DFT results

[GFN1-xTB (tight binding)] Zr3SSe5 (P3m1, no. 156) (remark: doubtful: it relaxed to a cell whose proportions differ from the given one's by over 8%): lowest optical phonon at the zone centre (negative if imaginary) = 18.71 cm⁻¹
[DFT (r2SCAN)] YNi3Cu2 (P6/mmm, no. 191), +0.75% biaxial strain parallel to (0001): lowest optical phonon at the zone centre (negative if imaginary) = 63.28 cm⁻¹
[hybrid DFT (HSE06)] Pd3In (Pm-3m, no. 221), uniaxial ε_[001] = +2%, ε⊥ = 0: lowest optical phonon at the zone centre (negative if imaginary) = 108.6 cm⁻¹
[DFT (r2SCAN)] Al2WO6 (P-31m, no. 162), under biaxial strain of -3.6% in the (0001) plane, other dimensions fixed: lowest optical phonon at the zone centre (negative if imaginary) = 285.6 cm⁻¹, mean electronic relative permittivity = 4.751, long-wavelength refractive index (mean over directions) = 2.180, birefringence (extraordinary less ordinary index) = 0.162